Q: What does GGA-PBE give for Sc2InGaO6 in Cm (-1.5% uniaxial strain along [010])?
A: The longest distance from In to its first shell of neighbours is 2.297 Å and the mean transverse strain is -0.601 %.

Task: estimate the GGA-PBEsol result for InAl2N3 in Cc (-0.75% biaxial strain in the (001) plane).
Answer: longest distance from In to its first shell of neighbours 2.158 Å and strain normal to the (001) plane 0.490 %

Q: What does GGA-PBE give for the indium aluminum antimonide InAlSb₂ in Cm (+1% biaxial strain in the (100) plane)?
A: The longest distance from In to its first shell of neighbours is 3.882 Å and the strain normal to the (100) plane is -0.926 %.

Task: estimate the GGA-PBEsol result for In₄As₃Sb in Cm (-1.6% uniaxial strain along [100]).
Answer: longest distance from In to its first shell of neighbours 2.789 Å and mean transverse strain 0.417 %

Q: What does GGA-PBEsol give for In₂GaPAs₂ in Immm (at 1 GPa)?
A: The longest distance from In to its first shell of neighbours is 2.852 Å and the change in volume is -1.239 %.

Task: estimate the GGA-PBEsol result for the Ag-In-Cu-Sn compound AgInCuSn in Pm (+1.2% biaxial strain in the (001) plane).
Answer: longest distance from In to its first shell of neighbours 3.203 Å

Task: estimate the LDA result for the Pd-Au-In-Sn compound Pd₂Au₂In₃Sn in Amm2 (+1.2% uniaxial strain along [001]).
Answer: longest distance from In to its first shell of neighbours 3.069 Å and mean transverse strain -0.492 %

Q: What does GGA-PBEsol give for In₂GeSiO₇ in Cm (-2% uniaxial strain along [100])?
A: The longest distance from In to its first shell of neighbours is 2.266 Å and the mean transverse strain is 0.670 %.

Q: What does GGA-PBE give for YInSc₂Al₂N₆ in C2 (+0.8% uniaxial strain along [010])?
A: The longest distance from In to its first shell of neighbours is 2.405 Å and the mean transverse strain is -0.191 %.

Task: estimate the GGA-PBEsol result for In₃AlP₂As₂ in Cm (+2% biaxial strain in the (001) plane).
Answer: longest distance from In to its first shell of neighbours 2.663 Å and strain normal to the (001) plane -1.804 %

Q: What does GGA-PBE give for In₆P₅As in C222 (-2.4% biaxial strain in the (001) plane)?
A: The longest distance from In to its first shell of neighbours is 2.631 Å and the strain normal to the (001) plane is 2.493 %.

Q: What does GGA-PBEsol give for Cu2InAlO4 in C2/m (-1% biaxial strain in the (001) plane)?
A: The longest distance from In to its first shell of neighbours is 2.184 Å and the strain normal to the (001) plane is 0.883 %.